Computed values

We ran harmonic transition-state theory on RPBE//rev-vdW-DF2 on the surface step H2O* + Cl* ⟶ HCl* + OH* on tetragonal WSi2(112) terminated by Si and found that its log10 of the backward rate constant in s⁻¹ (300 °C, per site at unit coverages) is 10.6.
When a Si atom (in C3H9OSi; bonded to O and 2 C, and to O of the surface) of the adsorbed product of the step O-SiMe3* + H2O2 → O-SiMe2(OMe)* + H2O (earlier: SiMe3(NMe2) binds at O-H and loses NMe2 as HNMe2) on (101)-oriented α-cristobalite SiO2 with a single-silanol surface concentration of 4.9 × 10¹⁴ cm⁻² (coverage 0.61 × 10¹⁴ cm⁻²) is calculated with r2SCAN ΔSCF on r2SCAN+rVV10 geometries (remark: not checked against measurements; the product may have lower forms), the core-level Si 2p3/2 binding-energy shift (relative to Si bonded to N and 3 C in gaseous SiMe3(NMe2)) is 1.48 eV, the initial-state part of the Si 2p3/2 shift (relative to Si bonded to N and 3 C in gaseous SiMe3(NMe2)) is 1.76 eV and the final-state (screening) part of the Si 2p3/2 shift (relative to Si bonded to N and 3 C in gaseous SiMe3(NMe2)) is -0.28 eV.
We ran TASK on r2SCAN geometries on Si-substituted GaAs (F-43m, 1.56% Si occupancy on the Ga site, 3.4×10²⁰ cm⁻³) (periodic dopants in the neutral charge state, lattice vectors of the r2SCAN-relaxed undoped host, spin-orbit effects omitted) (remark: the same calculation in HSE06 missed its lab check) and found that its rise of the absorption edge (undoped host with as many electrons in rigid bands) is 0.592 eV, its optical effective mass (undoped host with as many electrons in rigid bands) is 0.189 m_e and its unscreened plasma energy (undoped host with as many electrons in rigid bands) is 1.58 eV.
We ran HSE06 on r2SCAN geometries on a Zn atom (bonded to 4 O; 3.67 Å from the defect) at an O vacancy holding one H (charge +1; as H on metal; the missing O was bonded to 2 In and 2 Zn; nearest metals Zn at 1.9 Å, In at 2.0 Å, In at 2.4 Å, Zn at 2.5 Å and Zn at 3.8 Å) in a-InGaZnO4 (remark: such values missed their lab check; a learned potential made the glass) and found that its quadrupole coupling C_Q of ⁶⁷Zn is 30.7 MHz.
We ran HSE06 on r2SCAN geometries on an In atom (bonded to 4 O and 1 H; to 4 O without the defect; 2.31 Å from the defect) at interstitial H (charge -1; as H on metal; nearest metals Zn at 1.6 Å, In at 2.1 Å, In at 2.3 Å, Zn at 2.6 Å and Zn at 3.1 Å) in non-crystalline In-Zn oxide of metal composition In:Zn = 1:1 (remark: such values missed their lab check, which had only other elements; a learned potential made the glass; usually not the lowest form at this charge; includes a lasting rearrangement of the glass) and found that its quadrupole coupling C_Q of ¹¹⁵In is 239 MHz.
When the band of the scissor of NH2 bonded to Al (2 modes per cell) at the reacting site before the step N-H* + SiMe3(NMe2) → N-SiMe3* + HNMe2 on AlN(10-10) passivated with one NH2 group on every outermost Al and one H atom on every outermost N (cell area 0.9 nm²) is calculated with r2SCAN+rVV10, the harmonic wavenumber (intensity-weighted mean) is 1564 cm-1 and the harmonic wavenumber with D in place of H is 1156 cm-1.
We ran transition-state theory on rev-vdW-DF2//r2SCAN+rVV10 on the reaction AcOH → C2H4O2* (in which the surface's Si-Si bond parts; AcOH = acetic acid) on Si(100) (2×1) reconstructed surface with every dimer atom capped by one H (1.18 nm² slab cell, gas phase at 10 Pa) (remark: this method missed its lab check on sticking probabilities; with estimated vibrations) and found that its log10 of the rate constant of the reaction from the adsorbed state in s⁻¹ (250 °C) is -2.4.
When free-standing single layer of 1T-PtSe2 with one adsorbed hafnium atom is calculated with r2SCAN+rVV10 (remark: an unsure charge correction; such values missed their lab check), the transition level above valence band (+2/+1) is -0.56 eV, the transition level below conduction band (+2/+1) is 2.14 eV and the transition level relative to the vacuum level (+2/+1) is -6.51 eV.
When wurtzite GaN co-doped with Ca (16.7% of cation sites) and Si (16.7% of cation sites) ((0001) thin film under -2% biaxial strain, one quasirandom Ga32Ca8Si8N48 supercell) is calculated with r2SCAN+rVV10 (remark: not checked against measurements), the lattice constant a is 3.169 Å and the lattice constant c is 5.276 Å.
We ran r2SCAN meta-GGA on an In atom (bonded to 6 O; 2.80 Å from the defect) at an O vacancy holding one H (charge -1; as H on metal; the missing O was bonded to 3 In and 1 Ga; nearest metals Ga at 1.7 Å, In at 1.8 Å, In at 2.5 Å, Ga at 3.6 Å and Ga at 3.7 Å) in non-crystalline In-Ga oxide of metal composition In:Ga = 1:1 (remark: not checked against measurements; a learned potential made the glass; metals trap two of the electrons, and in HSE06 such forms are almost never as stable as charge +1; without the cell's charged background, about 0.2 eV higher per unit of positive charge; with the core hole its sign may differ) and found that its initial-state In 1s binding-energy shift (relative to its element's mean in the defect-free film) is -0.02 eV and its initial-state In 1s binding-energy shift (relative to the same atom without the defect) is 0.19 eV.
When a single Nb adatom on Mo(110) is calculated with transition-state theory on RPBE with r2SCAN+rVV10's prefactor (remark: the same calculation in r2SCAN+rVV10 missed its lab check on barriers), the rate per path of hopping in the easiest direction (25 °C) is 80000 s⁻¹, the rate per path of hopping in the easiest direction (100 °C) is 2.4e+06 s⁻¹, the rate per path of hopping in the easiest direction (250 °C) is 1.1e+08 s⁻¹ and the rate per path of hopping in the easiest direction (400 °C) is 9.6e+08 s⁻¹.
When gaseous GaH2(NH2)⁺ (doublet, cation of: amidodihydridogallium) is calculated with ωB97X-D3(BJ), the Hirshfeld charge on the Ga atom is 0.69 e, the Hirshfeld charge on each lone H on the central Ga is -0.04 e, the Hirshfeld charge on the amido ligand is 0.39 e, the Hirshfeld spin population on the Ga atom is 0.03, the Hirshfeld spin population on each lone H on the central Ga is 0.02 and the Hirshfeld spin population on the amido ligand is 0.93.
We ran transition-state theory on optB88-vdW//r2SCAN+rVV10 (no better than guessing on published processes) on the initial uptake of tetrakis(dimethylamido)titanium after the inhibitor bis(dimethylamino)dimethylsilane (100 Pa; a full layer wherever it stays) on bare Ru(0001) vs. amorphous Si3N4 (4.3 nm⁻² NH2, 4.3 nm⁻² NH) (precursor pressure of 10 Pa) (remark: r2SCAN+rVV10 missed its lab check on sticking probabilities; first steps on ideal surfaces, not a film's selectivity; one patch of a glass that a learned potential made; the slab has a lower form; this approach missed its lab check on selectivity; uptake on Ru(0001) may be too high) and found that its log10 of the uptake rate on Ru(0001) over that on Si3N4 (150 °C) is -14.7, its log10 of the uptake rate on Ru(0001) over that on Si3N4 (250 °C) is -12.5 and its log10 of the uptake rate on Ru(0001) over that on Si3N4 (350 °C) is -10.9.
We ran CCSD(T)//ωB97X-D3(BJ) on the gas-phase ion-pair dissociation e⁻ + PtOF2 → PtF2⁺ + O⁻ + e⁻ (remark: not checked against measurements) and found that its thermochemical threshold energy at 0 K is 12.57 eV.
We ran PBEsol on HSE06 geometries on an Al monovacancy paired with Ge replacing Al in corundum (aluminum(III) oxide) (charge 0, spin 1, about C1 symmetry, nucleus: Al with 6 O at 1.82 to 2.00 Å, 1.93 Å from the atom with the most spin) (remark: the ground state is unsure) and found that its quadrupole coupling eQVzz/h of ²⁷Al is 3.40 MHz and its net spin on the atom (in its Voronoi cell) is -0.003 electrons.
When the gas-phase reaction Zr(NMe2)3(OEt) → ZrH(NMe2)3 + MeCHO is calculated with transition-state theory on ωB97M-V//PBE0-D3(BJ) (remark: not checked against measurements; the saddle lies below the separated products), the log10 of the high-pressure rate constant in s⁻¹ (200 °C) is -10.0, the log10 of the high-pressure rate constant in s⁻¹ (300 °C) is -6.0 and the log10 of the high-pressure rate constant in s⁻¹ (400 °C) is -3.1.
When Zn-substituted GaAs (F-43m, 3.7% Zn occupancy on the Ga site, 8.1×10²⁰ cm⁻³) (periodic dopants in the neutral charge state, lattice vectors of the r2SCAN-relaxed undoped host, spin-orbit effects omitted) is calculated with LAK on r2SCAN geometries (remark: the same calculation in HSE06 missed its lab check), the calculated change in the band gap on doping (between the host-like band edges) is -0.046 eV.
When CH3CH* → CH3C* + H* on Rh(111) is calculated with RPBE//rev-vdW-DF2 (remark: not checked against measurements), the reaction energy (each species adsorbed separately) is -0.74 eV.
When C2 on the Si-terminated PtSi(011) surface (axes b < a < c) is calculated with optB88-vdW//rev-vdW-DF2 (remark: the same calculation in rev-vdW-DF2 missed its lab check), the formation energy (against CH4(g) and H2(g)) is 4.98 eV.
We ran r2SCAN+rVV10 on a top Hf atom (originally bonded to 5 O) carrying 4 OCH3 (the surface has 4 H on its O atoms) on bare amorphous HfO2 (1.19 nm² cell) (remark: a state may be metastable; one patch of a glass that a learned potential made) and found that its Bader charge of the Hf atom is 2.74 e, its total Bader charge of the ligands is -2.69 e, its outward displacement of the Hf atom is 0.72 Å, its length of the Hf atom's shortest bond to the surface is 2.17 Å and its number of the Hf atom's remaining bonds to the surface is 3.
When Al replacing Zn in zinc-blende ZnS (F-43m) (ground-state configuration in each charge state) is calculated with HSE06 hybrid DFT (remark: not checked against measurements), the isotropic principal value of the elastic dipole (positive if it expands the crystal) (charge +1, Fermi level at the valence band top) is 1.0 eV.
When gaseous Ru(EtCp)(CO)2⁺ (singlet, rearranged, cation of: dicarbonyl(ethylcyclopentadienyl)ruthenium) is calculated with ωB97X-D3(BJ), the zero-point energy is 4.350 eV.
When a SrTiO3/BaTiO3 superlattice (perovskite structure, (110) orientation) (3 and 1 cation planes in turn, stress-free, space group Pm, pseudocubic axes a ≤ b) is calculated with r2SCAN+rVV10 (remark: not checked against measurements), the lattice constant a is 3.928 Å, the lattice constant b is 3.928 Å, the lattice constant c is 3.917 Å, the volume per formula unit is 60.42 Å³, the mean bond angle at the anions that join octahedra is 175.3 degrees and the largest deviation of a cell angle from 90° is 0.1 degrees.
We ran ωB97M-V//ωB97X-D3(BJ) on gaseous MoCl2(PMe3)2⁻ (anion of: dichlorobis(trimethylphosphine)molybdenum) (remark: a ground state's spin is unsure) and found that its ground-state spin multiplicity is 2.